Q: What does ωB97M-V//ωB97X-D3(BJ) give for the gas-phase dissociation BCl(OtBu)⁻ (in loosely held pieces) → BCl + OtBu⁻ (remark: not checked against measurements)?
A: The dissociation energy at 0 K is 3.75 eV.

Task: estimate the HSE06 on r2SCAN+rVV10 geometries result for Hf₀.₅Zr₀.₅O₂ (Pca2₁) doped with Ti at 6.25% of the cation sublattice (in-plane cell vectors of the polar phase's (001) plane scaled by 0% biaxial strain, own orientation of lowest energy, one special quasi-random Hf₁₅Zr₁₅Ti₂O₆₄ cell) (remark: not checked against measurements).
Answer: ΔE_HOMO relative to the polar Pca2_1 film, aligned at the anions 0.00 eV and conduction-band offset relative to the polar Pca21 film (anion-aligned) 0.00 eV